Calculated properties

Formula, Case, Theory, Remark, Harmonic wavenumber [cm^-1], Harmonic wavenumber after deuteration (H → D) [cm^-1]
"hydroxylated monoclinic HfO2(-111), with 2.3 terminal OH and 2.3 bridging OH per nm²", "band of the twist of CH2 bonded to C and Ga (mixed with the rock of CH3 bonded to C; the lower in wavenumber of 2 such; one mode per cell) at the reacting site after the step O-H* + GaEt3 → O-GaEt2* + C2H6, 1.3 nm² cell", r²SCAN+rVV10, such values missed their lab check in r2SCAN+rVV10; the product may have lower forms, 1212, 946